{"compound": "Hf", "space_group": "P63/mmc, #194", "system": "vacancy-mediated Ir diffusion, substitutional on the Hf site, paired with V_Hf", "method": "PBEsol on r2SCAN geometries", "remark": "not checked against measurements", "migration energy in the (001) plane [eV]": 0.98, "upper bound on the barrier to 3D long-range migration, E_m [eV]": 1.06, "highest transition-state energy among the impurity hops, referenced to the ground-state impurity–vacancy complex [eV]": 0.98, "solute–vacancy binding energy (positive = attractive) [eV]": 0.18}
{"compound": "Ru2Al3", "space_group": "I4/mmm, #139", "system": "Ru vacancy (Vac(Ru)) diffusion, diffusion of a constituent element", "method": "optB86b-vdW on r2SCAN geometries", "remark": "not checked against measurements; activation energies built on it missed their lab check", "migration energy in the (001) plane [eV]": 2.97, "upper bound on the barrier to 3D long-range migration, E_m [eV]": 6.39}
{"compound": "diffusion of the pair of substitutional S and a vacancy on Ru sites along the Σ9 (221)[1-10] symmetric tilt grain boundary in CsCl-type RuAl", "method": "RPBE", "remark": "not checked against measurements; a path might leave an antisite behind", "barrier height for diffusive migration along [1-10] [eV]": 1.87, "barrier height for diffusive migration along [11-4] [eV]": 2.92}
{"compound": "NbB2", "space_group": "P6/mmm, #191", "system": "Mo interstitial migration", "method": "r²SCAN", "remark": "not checked against measurements; the ideal crystal is unstable in this method", "migration energy in the (001) plane [eV]": 2.26, "3D migration barrier [eV]": 2.45, "formation energy of the highest transition state for Mo migration, referenced to bulk Mo [eV]": 11.91, "ΔE (true interstitial − most stable form, on a host atom's site) [eV]": 1.72, "E_m for the direct interstitial mechanism, solute never residing on a host site [eV]": 0.54}
{"compound": "diffusion of the pair of substitutional Ru and a vacancy on Ni sites along the (011) twin boundary in MnP-type NiSi", "method": "PBEsol", "remark": "not checked against measurements", "barrier height for diffusive migration along [100] [eV]": 2.61, "barrier height for diffusive migration along [01-1] [eV]": 2.61, "lowest-direction migration energy relative to bulk [eV]": -0.20, "migration barrier in the easiest direction minus the bulk's, plus the segregation energy [eV]": -0.52}
{"compound": "alpha-quartz GeO2", "system": "Br interstitial migration, path: the lowest for long-range travel along one line, charge -1", "method": "r²SCAN", "remark": "not checked against measurements", "migration barrier [eV]": 0.20}
{"compound": "NbSi2", "space_group": "P6222, #180", "system": "Sb interstitial migration", "method": "PBEsol on r2SCAN geometries", "remark": "not checked against measurements", "energy barrier for migration parallel to [001] [eV]": 2.37, "3D migration barrier [eV]": 2.83, "formation energy of the highest transition state for Sb migration, referenced to bulk Sb [eV]": 6.82}
{"compound": "GaAs", "system": "He interstitial migration, path: the lowest for long-range travel, charge 0", "method": "r²SCAN", "migration barrier [eV]": 0.69}